AlPb (space group P4/mmm); PET-MAD-S 1.6 (machine-learned potential) (remark: doubtful: the cell and its end members may not have kept one structure); energy of mixing from Pb and Al in the Fm-3m structure 361.8 meV/atom
AgAu2Sn3 (space group P-6m2); MACE-MPA-0 (machine-learned potential); volume 24.0 Å³/atom